First-principles data

crystal & symmetry & theory & STH level depth [eV] & self-trapping energy of the hole polaron [eV] \\
\hline
cubic Mg$_3$CdS$_4$ & P$\bar{4}$3m, #215 & r2SCAN+rVV10 & 1.13 & 0.09 \\